We ran HSE06 ΔSCF on r²SCAN geometries on the (B_Si + Ge_Si) complex in 4H-silicon carbide (4H polytype, charge -1, on the Si site with 4 C at 1.89 to 1.90 Å, atom: C with 1 B at 1.74 Å, 2 Si at 1.88 Å and 1 Ge at 1.96 Å, 1.7 Å from the defect) (remark: such values missed their lab check) and found that its C 1s XPS chemical shift vs. the equivalent site in the defect-free crystal is -0.54 eV and its C 1s core-level shift with respect to the site-averaged pristine bulk value is -0.51 eV.
When tetragonal silica (SiO₂) [P4₁2₁2] (α-cristobalite structure, in tension along [110], other stresses relaxed) is calculated with DFT-r2SCAN (remark: past the first instability in r2SCAN), the minimum phonon frequency over q-points commensurate with a small supercell at a tensile strain of 12.5% (excluding acoustic modes at Γ, imaginary given as negative) is -1.32 THz, the minimum phonon frequency over q-points commensurate with a small supercell at a tensile strain of 13.1% (excluding acoustic modes at Γ, imaginary given as negative) is -2.02 THz, the minimum phonon frequency over q-points commensurate with a small supercell at a tensile strain of 13.8% (excluding acoustic modes at Γ, imaginary given as negative) is -2.48 THz and the minimum phonon frequency over q-points commensurate with a small supercell at a tensile strain of 14.4% (excluding acoustic modes at Γ, imaginary given as negative) is -2.61 THz.
We ran r²SCAN ΔSCF on r²SCAN+rVV10 geometries on an O atom (bonded to C, and to Hf of the surface; O-C 1.17 Å, O-surface Hf 2.45 Å; one of 2 alike) of intact adsorbed dicobalt hexacarbonyl tert-butylacetylene on pristine monoclinic HfO₂(1̄11) (coverage 0.76 per nm²) (remark: its lab check passed, but had no case like this; at best metastable, as a reacted form is lower) and found that its initial-state contribution to the substrate-referenced oxygen 1s binding-energy shift is 2.47 eV.
We ran PBEsol on rescaled r²SCAN geometries on the Ti_Rh-O_i pair in cubic rhodium metal (Rh) [Fm3̄m] (108-site supercell) (remark: not checked against measurements; the interaction reaches far, so further shells and periodic images may matter; only an order of magnitude, with no vibrational entropy) and found that its common logarithm of the equilibrium pair formation constant at 100 °C (pairs over the product of unbound solutes, each normalised per host atom, at infinite dilution) is 12.1 and its common logarithm of the equilibrium pair formation constant at 400 °C (pairs over the product of unbound solutes, each normalised per host atom, at infinite dilution) is 7.0.
We ran RPBE//rev-vdW-DF2 on MoCl₂ adsorbed on the Si-terminated Mo₃Si(110) surface precovered with 17.7 Si atoms/nm² (1.35 nm² cell) (remark: the same calculation in rev-vdW-DF2 missed its lab check on clean surfaces; the surface itself rearranges; an adsorbed state may be short-lived; the search may have missed a lower arrangement of the layer) and found that its formation energy relative to Mo(s), HCl(g) and H₂(g) is -1.33 eV and its change in adsorption energy relative to the clean surface (positive = weaker binding) is -0.05 eV.
When a gain peak (mostly the Si-H stretch of SiH bonded to two Ge and Si) in the infrared difference spectrum (after less before, reacting groups only, field normal to the surface, 20 cm-1 line width) of the step PH3(g) → PH2* + H* (at the two atoms of one dimer (bare Si and bare Si)) on clean Si₀.₂₅Ge₀.₇₅(001)-2×1 (2.5 nm² cell) is calculated with r²SCAN+rVV10 (remark: the product may have lower forms), the harmonic vibrational wavenumber ν̃ is 2161 cm⁻¹.
We ran r²SCAN+rVV10 on a single Re atom adsorbed on Mo(110) and found that its shortest interatomic distance to Mo at the top of the lowest hopping barrier is 2.32 Å, its vertical distance above the clean surface's outermost atom at the saddle of the minimum-barrier hop is 1.79 Å, its net atomic charge from Bader analysis at the saddle of the easiest hop is -0.53 e and its abs(ms) of the adatom from Hirshfeld partitioning, saddle point of the lowest-barrier hop is 0.00 μB.
When a surface Ge atom (bonded to H and 2 Ge, and to In of the adsorbate; 0.2 Å above the adsorbate-free surface's top heavy atom) beside reacted InMe3 (split into C2H6In (on Ge) and CH3 (on Ge)) on hydrogen-passivated Ge(100)-2×1 surface with a single H on every dimer atom (coverage 0.78 per nm²) is calculated with HSE06 ΔSCF on r²SCAN+rVV10 geometries (remark: its lab check passed, but had no case like this; a 3p hole stands in for the 3d one; other products may be lower), the Ge 3d5/2 binding energy (referenced to the vacuum level of the adsorbate-free surface, calibrated to one measured line) is 33.64 eV and the EB(Ge 3d5/2) − EB(substrate Ge 3d5/2) is -0.06 eV.
We ran r²SCAN+rVV10 on an unsupported 6-cation-layer ZrO₂ (001) slab cleaved from the monoclinic P21/c phase (2×1 cell, bare, doped with 1 Ta for Zr and 1 N for O per 54 Å² cell, dopants in the middle layers) (remark: not checked against measurements) and found that its shortest d(Ta–N) is 1.96 Å and its mean change of the bond vectors well away from the dopants is 0.02 Å.
When the (Ti_Zr + Oᵢ) complex in monoclinic zirconium dioxide (in its lowest form at each charge) is calculated with DFT-HSE06 (remark: the supercell may bias an open shell's anisotropy; not checked against measurements), the minimum eigenvalue of the elastic dipole tensor P(q = +1), electron chemical potential at the VBM (positive for a defect that expands the host) is -8.4 eV, the intermediate principal value of the elastic dipole tensor (positive = expansive) for charge state +1, Fermi level at the VBM is 4.2 eV and the largest principal value of the elastic dipole tensor in charge state +1 with the Fermi level at the VBM (positive for lattice expansion) is 6.5 eV.
When Hf–O bond cleavage in Hf(OH)₃-OHf(OH)₃ (a cluster model of HfO₂) by HF₂⁻ in aqueous solution (6 further explicit waters, etchant at 1 mol/L, a path on which the metal first binds the new group) is calculated with r²SCAN-D4/SMD//B3LYP-D4 (remark: this method missed its lab check; the change with temperature is unreliable; the metal has fewer neighbors than in many solids, so may react far more easily than its film; the metal may hold too few waters; ωB97M-V's barriers on metals are below measured ones; forms with a further bridge, which can be much lower, were left out), the lg(k/s⁻¹) per bond from Eyring theory at 80 °C and c(etchant) = 1 mol/L is 5.1.
We ran DD-r²SCAN on Li on Al's site in wurtzite AlN [P63mc] (net spin 1 μB at charge -1 and 0 μB at charge -2) (remark: such barriers missed their lab check, and real ones can be far lower) and found that its Marcus barrier height for hole trapping at the defect with charge -2 is 0.56 eV.
We ran DFT-HSE06 on the (Al_Ge + N_O) complex in alpha-quartz germania (charge +1, spin 1/2, about C1 symmetry, nucleus: Al with 3 O at 1.68 to 1.89 Å and 1 N at 1.94 Å, part of the defect, 1.94 Å from the atom with the most spin) and found that its e²qQ/h of ²⁷Al is -18.8 MHz, its ηQ is 0.58, its ∫(ρ↑ − ρ↓) dV over the atom's Voronoi cell is -0.001 electrons, its spin-up minus spin-down s occupation in the atom's PAW sphere is -0.002 electrons, its atomic p spin population ρp (PAW sphere) is -0.002 electrons and its d-projected spin magnetization within the atom's PAW sphere is 0.001 electrons.
When a Ga atom (bonded to 4 O; 3.30 Å from the defect) at interstitial H (charge -1; as a hydroxyl; nearest metals Ga at 2.3 Å, In at 2.7 Å, In at 2.8 Å, In at 3.1 Å and Ga at 3.2 Å) in amorphous In-Ga-Zn-O (In:Ga:Zn = 2:3:1) is calculated with DFT-r2SCAN (remark: such values missed their lab check; a learned potential made the glass; it may ionize in a larger cell; metals trap two of the electrons, and in HSE06 such forms are almost never as stable as charge +1), the C_Q(⁷¹Ga) is 18.9 MHz and the asymmetry parameter η of the electric field gradient tensor is 0.45.
We ran rev-vdW-DF2 on an ordered monolayer of the carboxylic acid C11H5F17O2 (R-COOH → RCOO* + ½ H2, R = 1H,1H,2H,2H-perfluorodecyl) on adsorbate-free RuAl(110) (2.66 molecules per nm², 1 per cell) (remark: not checked against measurements; r2SCAN+rVV10's magnetism here may be an artefact) and found that its average reaction energy per adsorbate (uncoated surface and gas as reference, negative = favourable) is -2.02 eV, its area-normalised energy of reaction between the uncoated substrate and the vapour (negative when exothermic) is -5.4 eV/nm² and its work function of the surface without the monolayer is 4.94 eV.
When the gas-phase dissociative ionization e⁻ + Zr(NMe2)3(OSiH3) → Zr(NMe2)2(OSiH3) + NMe2⁺ (rearranged) + 2 e⁻ is calculated with r²SCAN-D4//ωB97X-D3(BJ) (remark: not checked against measurements), the thermochemical reaction threshold ΔE(0 K) is 9.54 eV.
We ran LC-ωPBE-D3(BJ)/SMD//B3LYP-D4 with no outer waters and a literature proton hydration energy on the aqueous half-reaction [WOF4(H2O)] + e⁻ ⇌ [WOF4(H2O)]⁻ (remark: the same calculation in ωB97M-V/SMD missed its lab check; the method's mean absolute error on like measurements is 0.44 V) and found that its standard potential E° vs. SHE is 0.04 V.
We ran ωB97M-V//ωB97X-D3(BJ) on the gas-phase abstraction NbCl5 + GeH3 → NbCl4 + GeH3Cl (remark: this method missed its lab check on transition metals' reaction enthalpies) and found that its enthalpy of reaction at 298 K is -144.3 kJ/mol, its ΔG of reaction at 100 °C and 1 bar is -151.4 kJ/mol, its ΔG of reaction at 200 °C and 1 bar is -152.9 kJ/mol, its ΔG of reaction at 300 °C and 1 bar is -154.3 kJ/mol and its ΔG of reaction at 400 °C and 1 bar is -155.6 kJ/mol.
When a single Mg adatom on bare GaN(10-10) is calculated with r²SCAN+rVV10 (remark: a lower site may have been missed; the adatom is metastable, as it's lower once it enters or rearranges the surface), the nearest-neighbour distance to N at the preferred adsorption site is 2.02 Å, the height above the topmost atom of the clean surface at the most stable adsorption site is 1.68 Å, the Bader charge q in the most favorable site is 1.14 e and the adatom local spin magnetic moment, magnitude, by Hirshfeld analysis at the energetically most favourable site is 0.00 μB.
When F_O in orthorhombic MgZnO₂ [Pmc2₁] (an ordered alloy, on the 2a site with 2 Mg + 2 Zn neighbours at a mean 1.98 Å) is calculated with DD-RSH-CAM, the nearest-neighbour F–Mg distance, charge state +1 is 2.00 Å and the F displacement from the ideal lattice site, charge state +1 is 0.13 Å.
We ran DFT-PBEsol on an isolated Cr adatom at the A-type step (square microfacet) of Ag(111) and found that its E(step foot) − E(terrace) is -0.645 eV.
When an Al atom (in CH3Al; bonded to C, and to 3 Cu of the surface) of the adsorbed product of the step AlMe2* → AlMe* + Me* (earlier: AlMe3 monomer dissociates at its bond to Me) on adsorbate-free Cu(111) (coverage 1.14 per nm²) is calculated with RPBE ΔSCF on r²SCAN+rVV10 geometries (remark: its lab check passed, but had no case like this; its calibration, in a metal, may not carry over; the product may have lower forms), the binding energy of the Al 2p3/2 photoemission line (zero at the Fermi level, calibrated using one measured line) is 72.73 eV.
When one yttrium atom on an unsupported 1T-PtS₂ monolayer with two sulfur vacancies, one on each side, at the closest possible distance is calculated with r²SCAN+rVV10 (remark: this method missed its lab check; the empty opening is metastable; a lower state that displaces an atom of the sheet isn't counted), the binding strength at the deepest site, measured from the isolated atom (positive if bound) is 7.52 eV, the most favorable site energy measured from bulk yttrium is -3.19 eV and the energy at the most stable site relative to an adatom on the pristine sheet is -2.69 eV.
When BCl₃ adsorbed on the clean β-Si₃N₄(101̄0) surface (coverage 0.76 per nm², reacted: split into BCl2 (on N) and Cl (on Si), 1 B-Cl bond opened) is calculated with rev-vdW-DF2//r²SCAN+rVV10 (remark: not checked against measurements; other products may be lower), the reactive adsorption energy from the gas (negative if exothermic) is -4.22 eV.
We ran ωB97X-D3(BJ) on the transition state of the gas-phase reaction Ru(cyclo[CHCHCHCHN])(EtCp) + Si(CH3)(OSiH3)3 → Ru(cyclo[CHCHCHCHN])(CH3) + Si(OSiH3)3(cyclo[C(CH2CH3)CHCHCHCH]) (singlet path, step 1 of 2; second reactant: a molecular model of a methyl; surface modeled: a low-k organosilicate) and found that its distance between the Ru and C atoms whose bond is broken in the reaction is 2.10 Å, its Ru-C Mayer bond order (bond broken by the reaction) is 1.79, its distance between the Si and C atoms whose bond is broken in the reaction is 1.98 Å, its Si-C Mayer bond order (bond broken by the reaction) is 0.83, its Ru–C separation for the bond created by the reaction is 2.33 Å and its Mayer bond order of the Ru–C bond formed in the reaction is 0.41.
We ran DD-r²SCAN on the (Zr_Al + Hᵢ) complex in sapphire (aluminum oxide) (in its lowest form at each charge) (remark: the supercell may bias an open shell's anisotropy; not checked against measurements) and found that its slope of defect formation energy vs. (001) biaxial tensile strain, charge state -1, Fermi level at VBM is -634 meV/%, its strain sensitivity of the defect formation energy under [100] uniaxial tensile stress, signed minimum over orientations (q = -1, Fermi level at VBM) is -229 meV/% and its max. dE_f/dε over orientations (uniaxial stress ∥ [100], tensile ε > 0, q = -1, EF = E_VBM) is -217 meV/%.
We ran RPBE on r²SCAN geometries on zinc interstitial in amorphous Hf₄₁Si₁₁N₄₈ (relaxed from the largest voids, mean over sites) (remark: the same calculation in r2SCAN missed its lab check; a learned potential made the glass; some hops don't start from their lowest state; other atoms move most in some hops; single hops understate the barrier to diffusion) and found that its single-hop diffusion barrier, easiest hop is 0.86 eV and its E_sol at the saddle point of the easiest hop, referenced to bulk Zn is 1.79 eV.
We ran DFT-r2SCAN on Pca2₁ ZrO₂ with 6.25% Ba on cation sites, compensated by vacancies on 3.12% of O sites ((001) film at +2% biaxial strain, one quasi-random Zr30Ba2O62 cell, lowest unconstrained path found for polarization reversal in 32 formula units) (remark: not checked against measurements) and found that its switching barrier Eb is 45.7 meV per formula unit.
We ran LAK on r²SCAN geometries on an In atom (bonded to 6 O; 3.85 Å from the defect) at an O vacancy with one H 2.1 Å away (charge -1; as H on metal; the missing O was bonded to 3 In; the metals nearest to the vacant site are In at 1.6 Å, In at 1.8 Å, In at 2.1 Å, In at 3.6 Å and In at 3.8 Å) in amorphous In₂O₃ (remark: such values missed their lab check, which had only other elements; a learned potential made the glass; it may ionize in a larger cell; metals trap two of the electrons, and in HSE06 such forms are almost never as stable as charge +1) and found that its ¹¹⁵In C_Q is -137 MHz.
When Ti(N(CH3)2)2Cl2 adsorbed on Al-terminated γ-TiAl(110) precovered with 7.3 CH3 per nm² (1.37 nm² cell) is calculated with r²SCAN+rVV10//rev-vdW-DF2 (remark: the same calculation in rev-vdW-DF2 missed its lab check on clean surfaces; the surface itself rearranges; the layer rearranges into a lower form than its reference; an adsorbed state may be short-lived; the slab's lower magnetic state isn't used), the binding energy to the surface (negative if bound) is -0.52 eV.
We ran rev-vdW-DF2 on atomic H adsorbed on Si-terminated NbSi2(10-12) precovered with 7.8 CH3 per nm² (1.53 nm² cell) (remark: the surface itself rearranges; may include a further rebuilding of the surface) and found that its minimum adsorbate–surface H–Si distance is 1.60 Å and its minimum adsorbate–surface H–Nb distance is 1.97 Å.
We ran HSE06 on r²SCAN geometries on an O atom (bonded to 2 In and 2 Zn at 1.98 to 2.26 Å) in a-InZnO (In:Zn = 2:1) (defect-free, quenched sample 6) (remark: such values missed their lab check; a learned potential made the glass) and found that its ¹⁷O C_Q is -3.58 MHz.